According to BEEF-vdW on rescaled rev-vdW-DF2 geometries, Pt occupying a single Ru vacancy in CsCl-type RuSi, 2.2 Å below the mixed Ru–Si termination of the (110) surface (remark: the same calculation in rev-vdW-DF2 missed its lab check on pure metals) has a formation energy of substitutional Pt on the Ru site (referenced to the elemental solids) of 0.47 eV and an impurity segregation energy, E(this site) − E(same site type 4.2 Å deep) of -0.33 eV. According to rev-vdW-DF2, a single Pt-for-Mo substitution 4.6 Å deep in the Mo/Si-terminated (110) slab of tetragonal MoSi<sub>2</sub> (remark: this method missed its lab check on pure metals) has a formation energy of substitutional Pt on the Mo site (referenced to the elemental solids) of 1.80 eV. According to r2SCAN+rVV10 on rescaled rev-vdW-DF2 geometries, a single Pt-for-Mo substitution in the uppermost atomic plane of Mo(111) (remark: the same calculation in rev-vdW-DF2 missed its lab check on pure metals) has a formation energy of substitutional Pt on the Mo site (referenced to the elemental solids) of -0.98 eV and an impurity segregation energy, E(this site) − E(same site type 5.2 Å deep) of -1.52 eV. According to PBEsol on r2SCAN geometries, substitutional Sn on the W site in amorphous W<sub>2</sub>N (mean value over the sites sampled) (remark: not checked against measurements; a learned potential made the glass) has a substitutional defect formation energy (bulk Sn and bulk W reservoirs) of 0.85 eV. At the rev-vdW-DF2 level, W in place of one Si atom 3.3 Å below the Ni/Si-terminated NiSi(010) surface (axes b < a < c) (remark: this method missed its lab check on pure metals) shows a formation energy of substitutional W on the Si site (referenced to the elemental solids) of 2.54 eV and an impurity segregation energy, E(this site) − E(same site type 5.0 Å deep) of -0.69 eV. According to rev-vdW-DF2, O substituting for one Al atom at a depth of 2.4 Å in Al(111) (oxygen relaxes away from the ideal site) (remark: this method missed its lab check on pure metals; metastable, as the impurity lies lower away from the site) has a reaction energy for substituting O for Al, consuming H<sub>2</sub>O(g) and releasing H<sub>2</sub>(g) and Al(s) of -0.92 eV and an impurity segregation energy, E(this site) − E(same site type 4.7 Å deep) of -0.16 eV. According to RPBE on rescaled rev-vdW-DF2 geometries, Al in place of one Rh atom 3.3 Å below the Si-terminated MnP-type RhSi(011) surface (axes b < a < c) (remark: the same calculation in rev-vdW-DF2 missed its lab check on pure metals) has a formation energy of substitutional Al on the Rh site (referenced to the elemental solids) of 1.43 eV. According to RPBE on rescaled rev-vdW-DF2 geometries, a single H-for-Rh substitution in the uppermost atomic plane of Rh(111) (H sits at the side of the vacancy, whose formation is included) (remark: the same calculation in rev-vdW-DF2 missed its lab check on pure metals) has a substitution energy (H taken from gaseous ½ H2, Rh returned to solid Rh) of 0.89 eV and an impurity segregation energy, E(this site) − E(same site type 4.3 Å deep) of -0.95 eV.